Calculated properties

1. Pd3Pt2Ag3 (Amm2): PET-OMAD-S (machine-learned potential) heat of formation -0.03 eV atom⁻¹
2. Cd2MgSe2Te (No. 156): rMS-RPBEl (remark: doubtful: it includes the strain energy of another functional's geometry) heat of formation -0.74 eV atom⁻¹
3. Cd2Hg2S2Se3Zn (No. 8): TM (remark: doubtful: it includes the strain energy of another functional's geometry) heat of formation -0.39 eV atom⁻¹
4. hafnium titanium vanadium selenide HfTiV2Se8 (No. 12), free-standing 2D crystal, 1-layer-thick film: r2SCAN (remark: doubtful: it includes the strain energy of another functional's geometry) heat of formation -1.08 eV atom⁻¹
5. Cu2InGaS4 (I-42m): SG4 heat of formation -0.50 eV atom⁻¹
6. Ru5Co3 (P3m1): PBEsol heat of formation 0.10 eV atom⁻¹
7. barium magnesium sulfide BaMg2S3 (No. 71): r2SCAN heat of formation -1.92 eV atom⁻¹
8. Mg-Sc-Pt compound Mg8ScPt6 (No. 148): r2SCAN heat of formation -0.81 eV atom⁻¹
9. alpha-lithium iridate: PBEsol heat of formation -1.46 eV atom⁻¹
10. V-Mo compound VMo2 (No. 139): r2SCAN heat of formation -0.13 eV atom⁻¹
11. GaSbO4 (C2/m): optB88-vdW heat of formation -1.48 eV atom⁻¹
12. As4BeGe2Zn (No. 82): r2SCAN heat of formation -0.24 eV atom⁻¹
13. Co-Ag compound Co5Ag3 (No. 156): LAK (remark: doubtful: it includes the strain energy of another functional's geometry) heat of formation 0.32 eV atom⁻¹
14. Sc-Pd-Al-Ga compound Sc3Pd2Al2Ga2 (No. 6): MS-PBEl (remark: doubtful: it includes the strain energy of another functional's geometry) heat of formation -0.85 eV atom⁻¹
15. scandium titanium ruthenium silicide Sc2TiRu3Si3 (No. 38): HSE06 (remark: doubtful: it includes the strain energy of another functional's geometry) heat of formation -1.06 eV atom⁻¹
16. Ge2Sb2Se5 (No. 164), free-standing 2D crystal, 1-layer-thick film: r2SCAN (remark: doubtful: it includes the strain energy of another functional's geometry) heat of formation -0.21 eV atom⁻¹